Simulation summary

compound & case & functional & remark & result \\
\hline
the aqueous cleavage of the Si-O bond of SiF3-OSi(OH)3 (a cluster model of SiO2) by H3PO4 & 4 further explicit waters, etchant at 1 mol/L, associative path & PBE0-D3(BJ)/SMD//B3LYP-D4 & this method missed its lab check; in ωB97M-V/SMD it lies below a neighboring minimum, so is no barrier from that side & free energy of the H-transfer transition state TS4 relative to the isolated reactants at 25 °C 35.7 kJ/mol \\
HF$_{2}$⁻ attack on a SiF$_{3}$-Ge(GeH$_{3}$)$_{3}$ cluster representing SiGe with Si–Ge bond rupture in aqueous medium & 3 further explicit waters, etchant at 1 mol/L, associative path & ωB97M-V/C-PCM//B3LYP-D4 & this method missed its lab check; in ωB97M-V/SMD it lies below a neighboring minimum, so is no barrier from that side & free energy of the H-transfer transition state TS4 relative to the isolated reactants at 25 °C -23.7 kJ/mol \\
SiF$_{3}$-OSiH$_{3}$ + NH$_{2}$OH(aq) (Si–O cleavage, attack via the etchant's O, SiO$_{2}$ cluster model) & 3 further explicit waters, etchant at 1 mol/L, associative path & ωB97M-V/C-PCM//B3LYP-D4 & this method missed its lab check; in ωB97M-V/SMD it lies below a neighboring minimum, so is no barrier from that side & ΔG(TS4) vs. separated reactants (2 H transfers, 25 °C) 30.2 kJ/mol; Gibbs energy of the hydrogen-transfer transition state TS5 referenced to infinitely separated reactants at 25 °C 25.7 kJ/mol \\
the aqueous cleavage of the Zr-O bond of ZrF3-OSi(OH)3 (a cluster model of a silicate of Zr) by HF2⁻ & 3 further explicit waters, etchant at 1 mol/L, a path on which the metal first binds the new group & PBE0-D3(BJ)/SMD//B3LYP-D4 & this method missed its lab check; includes the metal's uptake of water; the metal may hold too few waters; forms with a further bridge, which can be much lower, were left out & TS4 Gibbs energy ΔG referenced to the separate reactants at 25 °C (Zr–O bond rupture) -71.5 kJ/mol; G(product complex) − G(separated reactants) at 25 °C -111.7 kJ/mol \\
the aqueous cleavage of the Si-O bond of SiF3-OTi(OH)3 (a cluster model of a silicate of Ti) by OH⁻ & 3 further explicit waters, etchant at 1 mol/L, associative path & PBE0-D3(BJ)/SMD//B3LYP-D4 & this method missed its lab check; includes the metal's uptake of water; the metal may hold too few waters; forms with a further bridge, which can be much lower, were left out & TS4 Gibbs energy ΔG referenced to the separate reactants at 25 °C (Si–O bond rupture) 9.8 kJ/mol; G(product complex) − G(separated reactants) at 25 °C -51.1 kJ/mol \\
Ge-Ge bond cleavage in Ge(OH)$_{2}$F-GeH$_{3}$ (a cluster model of germanium) by HF$_{2}$⁻ in aqueous solution & 3 further explicit waters, etchant at 1 mol/L, associative path & r2SCAN-D4/SMD//B3LYP-D4 & this method missed its lab check; in ωB97M-V/SMD it lies below a neighboring minimum, so is no barrier from that side & free energy of the H-transfer transition state TS4 relative to the isolated reactants at 25 °C 98.4 kJ/mol \\
F⁻-induced Si–O bond scission in the SiO$_{2}$ model cluster Si(OSiH$_{3}$)F$_{2}$-OSiH$_{3}$ in water & 4 further explicit waters, etchant at 1 mol/L, associative path & PBE0-D3(BJ)/SMD//B3LYP-D4 & this method missed its lab check; in ωB97M-V/SMD it lies below a neighboring minimum, so is no barrier from that side & TS4 Gibbs energy ΔG referenced to the separate reactants at 25 °C (Si–O bond rupture) 35.1 kJ/mol \\
aqueous cleavage of the Si-O bond of the silicon oxynitride cluster model Si(NH$_{2}$)$_{3}$-OSiH$_{3}$ by HF with HCl & 3 further explicit waters, etchant at 1 mol/L, its parts already together, associative path & r2SCAN-D4/SMD//B3LYP-D4 & this method missed its lab check & free energy of the H-transfer transition state TS4 relative to the isolated reactants at 25 °C -72.1 kJ/mol; Gibbs free energy change from the separated reactants to the fourth intermediate (an adduct) at 25 °C -65.9 kJ/mol; G(product complex) − G(separated reactants) at 25 °C -148.2 kJ/mol \\